| compound | space group | system | expt. | functional | remark | result |
|---|---|---|---|---|---|---|
| SnTiHf2S8 | - | two-dimensional (2D) nanosheet, uniaxial strain of +1% in the sheet plane, transverse to the shortest primitive vector | - | HSEsol | doubtful: the step to a band edge, which was taken from another method's bands, may not hold here | theoretical band gap 1.40 eV |
| hexagonal perovskite NiRbCl3 | - | -3% equibiaxial strain in (0001), other strain components zero | unstrained NiRbCl3 (hexagonal, P63/mmc): ordered moment = 1.5 μB (for Ni, 4.2 K) | GGA-PBEsol | - | largest spin moment on one atom 1.404 μB; energy relative to the unstrained cell 8.246 meV/atom; mean in-plane stress, positive in tension -1.840 GPa |
| Pb3S2Se | P31m | - | - | GGA-PBE | - | hole mass (harmonic mean over directions) 0.240 m_e |
| SnCu2Ag | R-3m, No. 166 | - | - | LDA (VWN) | - | density of states within about 0.2 eV of the Fermi level 0.237 states/eV per atom |